First-principles data

PBEsol gives NiWTi2Si4 in Pm ((001)-plane biaxial strain: +1.2%) a N(E) within ~0.2 eV of E_F of 0.509 states/eV per atom, a strain energy of 3.201 meV atom⁻¹ and an avg. in-plane stress (+ = tension) of 3.033 GPa.
PBE gives AlTiBi2O6 in P4/mmm a N(E) within ~0.2 eV of E_F of 0.310 states/eV per atom.
PBEsol gives AlAuNi in I-4m2 a N(E) within ~0.2 eV of E_F of 0.576 states/eV per atom and a Fermi velocity averaged over the Fermi surface of 6.330 10⁵ m/s.
rSCAN gives InPd in Pm-3m (at 5 GPa) a N(E) within ~0.2 eV of E_F of 0.304 states/eV per atom and a Fermi velocity averaged over the Fermi surface of 11.79 10⁵ m/s.
PBEsol predicts that Ta2NbWC4 in P-6m2 (-3% biaxial strain in the (0001) plane, other dimensions held) has a N(E) within ~0.2 eV of E_F of 0.596 states/eV per atom, a strain energy of 51.11 meV atom⁻¹ and an avg. in-plane stress (+ = tension) of -26.24 GPa.
PBEsol gives Ti4CN in I-4m2 (+1% strain applied along the [100] axis) a N(E) within ~0.2 eV of E_F of 0.534 states/eV per atom, a strain energy of 1.313 meV atom⁻¹ and a uniaxial tensile stress (negative in compression) of 3.583 GPa.
PBE gives Ag3Zn3Ge2 in Pmm2 (+1.6% biaxial strain in the (001) plane) a N(E) within ~0.2 eV of E_F of 0.363 states/eV per atom and an avg. in-plane stress (+ = tension) of 0.845 GPa.
PBE predicts that Ru2LaKO6 in P4/mmm (+2.4% strain applied along the [001] axis) has a N(E) within ~0.2 eV of E_F of 0.618 states/eV per atom, a spin polarization around the Fermi energy of 17.26 %, a largest local magnetic moment (spin contribution) of 0.863 μB, a strain energy of 1.688 meV atom⁻¹ and a uniaxial tensile stress (negative in compression) of 1.795 GPa.